Crystal	Space group	System	Theory	Remark	Result
amorphous In-Ga-Zn-O (In:Ga:Zn = 1:3:2)	-	Ga atom (with a share of the trapped electrons; neighbours O at 1.88, 1.89 and 1.90 Å; nearest metal Ga at 2.48 Å; 1.66 Å from the defect) at an O vacancy holding one H (charge -1; as H on metal; the missing O was bonded to 1 In and 2 Ga; nearest metals Ga at 1.5 Å, Ga at 1.7 Å, In at 2.7 Å, Zn at 3.1 Å and In at 3.5 Å)	DFT-r2SCAN	a learned potential made the glass; metals trap two of the electrons, and in HSE06 such forms are almost never as stable as charge +1	gain of s electrons in the atom's sphere (relative to the same atom without the defect) 0.09
isolated C⁰–Rh⁰ atom pair	-	lowest electronic state found, relative to the separate atoms	scalar-relativistic r2SCAN	not checked against measurements	interaction energy (0.45 Å apart) 750.8 eV; interaction energy (0.5 Å apart) 557.5 eV; interaction energy (0.6 Å apart) 316.9 eV; interaction energy (0.7 Å apart) 175.9 eV; interaction energy (0.8 Å apart) 94.79 eV; interaction energy (0.9 Å apart) 49.76 eV
Al3Sc	Pm-3m	Al vacancy at the antiphase boundary on (111), with a shift of 1/2[1-10], relative to its site in the bulk	PBEsol on rescaled r2SCAN geometries (VASP)	not checked against measurements	site energy (1.1 Å from the fault's middle, beside 8 Al and 4 Sc) 0.288 eV; site energy (1.1 Å from the fault's middle, beside 9 Al and 3 Sc) -0.259 eV
Ta(NMe2)5 adsorbed on Si(100)-(2×1), with one OH and one H on each dimer, and every OH on the same side of the row	-	coverage 0.85 per nm², intact	r2SCAN+rVV10	-	net Bader charge on the adsorbate 0.06 e; vacuum level shift on adsorption -0.35 eV
polar orthorhombic (Pca21) Hf0.5Zr0.5O2 with La on 6.25% of the cation sites and F on 3.12% of the anion sites	-	stress-free, one quasi-random Hf15Zr15La2O62F2 cell, single domain, axis 1 the long one and 3 along the polarization as counted from fluorite	DFT-PBEsol	not checked against measurements	elastic constant C11 338 GPa; elastic constant C22 368 GPa; elastic constant C33 361 GPa; elastic constant C23 131 GPa; elastic constant C13 111 GPa; elastic constant C12 141 GPa
monoclinic HfO$_{2}$	P2$_{1}$/c, no. 14	(V$_{\mathrm{Hf}}$ + W$_{\mathrm{Hf}}$) complex, charge -2	DFT-r2SCAN	such values missed their lab check	initial-state O 1s binding-energy shift from the perfect crystal (one atom 1.2 Å from the defect's centre) 0.47 eV; initial-state O 1s binding-energy shift from the perfect crystal (one atom 1.4 Å from the defect's centre) 0.91 eV; initial-state O 1s binding-energy shift from the perfect crystal (one atom 2.4 Å from the defect's centre) 0.80 eV; initial-state O 1s binding-energy shift from the perfect crystal (one atom 2.6 Å from the defect's centre) -1.32 eV; initial-state O 1s binding-energy shift from the perfect crystal (one atom 2.7 Å from the defect's centre) -0.19 eV; initial-state O 1s binding-energy shift from the perfect crystal (one atom 2.8 Å from the defect's centre) -0.94 eV
HfO$_{2}$ (polar orthorhombic Pca2₁) doped with Y on 6.25% of the cation sublattice and charge-balanced by vacancies on 1.56% of O sites	-	(111) film at +2% biaxial strain, one quasi-random Hf30Y2O63 cell	HSE06 on r2SCAN+rVV10 geometries	not checked against measurements	calculated band gap (counting any defect levels) 5.03 eV
the gas-phase dissociative ionization e⁻ + TeMe(CF3) → TeMe + CF3⁺ + 2 e⁻	-	-	CCSD(T)//ωB97X-D3(BJ)	not checked against measurements	thermochemical threshold energy at 0 K 11.27 eV
the gas-phase oxidative addition Ru(cymene) + H2O → RuH(cymene)(OH)	-	cymene: p-cymene	ωB97X-D3(BJ) (ωB97X-V for some structures)	-	reaction entropy at 298 K and 1 bar -170.6 J/(mol K); zero-point contribution to the reaction enthalpy 8.7 kJ/mol
OH-terminated α-cristobalite SiO$_{2}$(101) (4.9 single silanols/nm²)	-	etch step (*CH2)2(*O)SiF + H(g) → (*CH2)(*O)SiHF + *CH2• (H• breaking the Si-C back bond, from the Si side; CH2 in place of two of the site's O neighbours), 1.63 nm² cell	RPBE//r2SCAN+rVV10	r2SCAN+rVV10 missed its lab check on barriers; semilocal DFT tends to lower or remove radicals' barriers	activation barrier (from the adsorbed state) 0.64 eV; transition-state energy (relative to the separated reactants) 0.71 eV; reverse barrier 0.25 eV; overall barrier (largest rise from any state to a later one) 0.71 eV
*OC(O)C(O)O → *OC(O)CO + *O over Cu(111)	-	-	rev-vdW-DF2	not checked against measurements	reaction energy (each species adsorbed separately) 0.93 eV
zinc-blende GaAs	F-43m	interstitial Mg, charge +2, no free-carrier scattering, 1e20 defects/cm³	PBEsol (partly with r2SCAN force constants) + T-matrix and Boltzmann transport	the same calculation in r2SCAN missed its lab check on dopants that give free carriers; the defect's scattering is probably a little low	mean phonon-defect scattering rate (0.5 THz) 0.0092 ns⁻¹; mean phonon-defect scattering rate (1 THz) 0.24 ns⁻¹; mean phonon-defect scattering rate (1.5 THz) 4.0 ns⁻¹; mean phonon-defect scattering rate (2 THz) 35 ns⁻¹; mean phonon-defect scattering rate (3 THz) 70 ns⁻¹; mean phonon-defect scattering rate (4 THz) 130 ns⁻¹
rutile TiO2 with 2 Al for Ti and 1 O vacancy in 8 formula units	-	lowest arrangement found, (110) film clamped to the lattice of RuO2, space group Cm, the ideal rutile cell's axes a ≤ b, single domain at 0 K and fixed strain	DFT (LDA)	the same calculation in r2SCAN+rVV10 missed its lab check; the cell is polar, so this may be a frozen ferroelectric's response; undoped rutile TiO2 comes out much too soft	mean static permittivity 46.5; static permittivity normal to the film 33.0; static permittivity along a 33.1; static permittivity along b 33.1; static permittivity along c 73.5
the reaction SiHF* → SiH* + F* on Si-terminated IrSi(011) (axes b < a < c)	-	-	optB88-vdW//rev-vdW-DF2	the same calculation in rev-vdW-DF2 missed its lab check	activation barrier from the adsorbed reactant 0.38 eV
amorphous In-Ga-Zn-O (In:Ga:Zn = 4:1:1)	-	O atom (bonded to 3 In; 3.10 Å from the defect) at an O vacancy (charge 0; the missing O was bonded to 3 In; nearest metals In at 1.5 Å, In at 1.9 Å, In at 2.9 Å, In at 3.5 Å and In at 3.7 Å)	DFT-r2SCAN	such values missed their lab check; a learned potential made the glass; the structure isn't a minimum in HSE06	quadrupole coupling C_Q of ¹⁷O 4.80 MHz; field-gradient asymmetry η 0.88
aqueous cleavage of the Si-Si bond of Si(BH3⁻)(SiH3)(OH)-SiH3 (a cluster model of silicon with boron) by HF	-	3 further explicit waters, etchant at 1 mol/L, direct path with no adduct	DLPNO-CCSD(T)/CBS//B3LYP-D4 plus ωB97M-V/SMD solvation	this method missed its lab check	Gibbs energy of the reactant complex relative to the separated reactants (25 °C) 21.3 kJ/mol; Gibbs energy of the first transition state relative to the separated reactants (Si-F forms, Si-Si breaks and 2 H transfers, 25 °C) 111.8 kJ/mol; Gibbs energy of the intermediate relative to the separated reactants (with the bond broken and a new group on the center, 25 °C) 75.7 kJ/mol; Gibbs energy of the product complex relative to the separated reactants (25 °C) -90.1 kJ/mol
amorphous In-Ga-Zn-O (In:Ga:Zn = 2:2:1)	-	O atom (neighbours Ga at 1.85 Å (which has 4 O), Ga at 1.91 Å (5 O), In at 2.27 Å (6 O)), defect-free, quenched sample 5	HSE06 ΔSCF on r2SCAN geometries	not checked against measurements; a learned potential made the glass	core-level O 1s binding-energy shift (relative to its element's mean in the defect-free film) 0.40 eV
amorphous Si$_{3}$N$_{4}$ surface with 4.3 NH$_{2}$ nm⁻² and 4.3 NH nm⁻²	-	reaction N-H* + Mo(NMe2)4 → N-Mo(NMe2)3* + HNMe2 (Mo(NMe2)4 = tetrakis(dimethylamido)molybdenum), 1.16 nm² cell, gas at 10 Pa	transition-state theory on ωB97M-V//r2SCAN+rVV10	r2SCAN+rVV10 missed its lab check on sticking probabilities; its edge-sharing tetrahedra may be unusually reactive; one patch of a glass that a learned potential made; the adsorbed and transition states count from slightly different forms of the surface; the slab has a lower form	Arrhenius activation energy of the reaction from the adsorbed state (250 °C) 0.70 eV; log10 of the rate constant of the reaction from the adsorbed state in s⁻¹ (250 °C) 5.1
ZB AsIn	-	F$_{\mathrm{i}}$ center, charge -1, no free-carrier scattering, 1e20 defects/cm³	r2SCAN + T-matrix and Boltzmann transport	this method missed its lab check on dopants that give free carriers; the defect's scattering is probably a little low; the host's gap nearly or wholly closes in this functional	lattice thermal conductivity at 300 K (free paths limited by boundaries to 20 nm) 2.79 W/(m K); lattice thermal conductivity at 300 K (free paths limited by boundaries to 100 nm) 5.65 W/(m K); lattice thermal conductivity at 300 K (free paths limited by boundaries to 1000 nm) 11.0 W/(m K)
Al(N(CH$_{3}$)$_{2}$)I2* on Al-terminated γ-TiAl(110)	-	-	optB88-vdW//rev-vdW-DF2	the same calculation in rev-vdW-DF2 missed its lab check on binding energies; some starts fell apart, so it may be short-lived	harmonic free energy of adsorption at 10 Pa (200 °C) -1.13 eV; harmonic free energy of adsorption at 10 Pa (300 °C) -0.83 eV; harmonic free energy of adsorption at 10 Pa (400 °C) -0.53 eV
surface reaction SiI$_{3}$OC(CH$_{3}$)(CHC(CH$_{3}$)(O))(ads) → acac(ads) + SiI$_{3}$(ads) on CoSi$_{2}$(111) with Si termination	-	acac: acetylacetonate	harmonic transition-state theory on r2SCAN+rVV10//rev-vdW-DF2	the same calculation in rev-vdW-DF2 missed its lab check on barriers; a lower, chelated state may have been missed; only an estimate, as no saddle converged	log10 of the forward rate constant in s⁻¹ (200 °C) 6.0; log10 of the forward rate constant in s⁻¹ (300 °C) 7.4; log10 of the forward rate constant in s⁻¹ (400 °C) 8.4
zinc indium gallium oxide (ZnInGaO$_{4}$)	R3m, no. 160	Sc$_{\mathrm{Ga}}$ center, ordered model, neutral, averaged over directions	r2SCAN + T-matrix and Boltzmann transport	this method missed its lab check; the real, disordered material conducts heat much less well	threshold defect concentration (lowering the lattice thermal conductivity at 300 K by 10%) 5.4e+20 cm⁻³
gas-phase electron–GaH$_{3}$(NH$_{3}$) collision process yielding the GaH$_{2}$(NH$_{3}$)⁺ fragment ion, a neutral H atom and 2 free electrons	-	-	r2SCAN-D4//ωB97X-D3(BJ)	not checked against measurements	thermochemical threshold energy at 0 K 9.15 eV
In-Zn-O in the amorphous phase (In:Zn at. ratio 1:5)	-	O atom (bonded to 4 Zn; 2.78 Å from the defect) at an O vacancy holding one H (charge -1; as H on metal; the missing O was bonded to 1 In and 3 Zn; nearest metals Zn at 1.8 Å, Zn at 2.2 Å, In at 2.3 Å, Zn at 2.5 Å and Zn at 3.1 Å)	LAK on r2SCAN geometries	such values missed their lab check; a learned potential made the glass; it may ionize in a larger cell; metals trap two of the electrons, and in HSE06 such forms are almost never as stable as charge +1; the sign means little, as η is near 1	quadrupole coupling C_Q of ¹⁷O 1.69 MHz
decomposition of adsorbed Ru(CH$_{3}$CH(CH$_{2}$)CH$_{3}$)Cl(CO)$_{3}$ to adsorbed Ru(CH$_{3}$C(CH$_{2}$)CH$_{3}$)Cl(CO)$_{3}$ and an adsorbed hydrogen atom on the aluminum-terminated (100) surface of RuAl	-	-	optB88-vdW//rev-vdW-DF2	this method puts whole depositions too far uphill	reaction energy (each species adsorbed separately) 0.22 eV
gaseous WHCl4⁺	-	singlet, cation of: tetrachlorohydridotungsten	B2GP-PLYP-D3(BJ)//ωB97X-D3(BJ)	-	electronic energy of the triplet relative to the singlet 0.89 eV
gas-phase dissociative electron attachment e⁻ + Mo(iPrCp) → Mo + iPrCp⁻	-	-	B2GP-PLYP-D3(BJ)//ωB97X-D3(BJ)	not checked against measurements	thermochemical threshold energy at 0 K 0.67 eV
titanium silicide (TiSi$_{2}$)	Cmcm, no. 63	Ti$_{\mathrm{Si}}$ center, the 4c Si site whose nearest neighbor is Si at 2.38 Å	PBEsol + defect scattering theory	not checked against measurements	residual resistivity in the dilute limit (averaged over directions) 39.1 μΩ cm per at.%
magnesium oxide (MgO)	Fm-3m, no. 225	C$_{\mathrm{O}}$ center, charge +2, spin 1, about C2v symmetry	PBEsol on HSE06 geometries	such values missed their lab check; this charge is never the stable one; not corrected for spin contamination; values under 150 MHz may be the supercell's	zero-field splitting D (spin-spin part only) 18573 MHz; size of the zero-field splitting E (spin-spin part only) 41 MHz
Cu$_{2}$O(100) slab with 5.6 bridge-bonded OH per nm² (native Cu oxide model)	-	reaction O-[C3H9Si]* + HfCl4 → O-HfCl3* + [C3H9Si]Cl at a full inhibitor layer of (dimethylamino)trimethylsilane (bound by SiMe3(NMe2) + H* → SiC3H9* + C2H7N; 2.8 per nm²), less one molecule per cell,, 1.43 nm² cell, gas at 10 Pa	transition-state theory on r2SCAN+rVV10	not checked against measurements; with estimated vibrations	log10 of the prefactor of the reaction from the adsorbed state in s⁻¹ (250 °C) 13.1; log10 of the rate constant of the reaction from the adsorbed state in s⁻¹ (250 °C) -6.8
the gas-phase ion-pair formation e⁻ + RhCp(CO)(PF3) → Rh(CO)(PF3)⁺ + Cp⁻ + e⁻	-	-	PBE0-D3(BJ)//ωB97X-D3(BJ)	not checked against measurements	thermochemical threshold energy at 0 K 9.66 eV
TaBr$_{5}$ + HI → TaBr$_{4}$I + HBr TS (protolysis, gas phase)	-	singlet path	ωB97X-D3(BJ)	-	magnitude of the imaginary frequency 512 cm-1; total Hirshfeld charge on the first reactant's atoms -0.04 e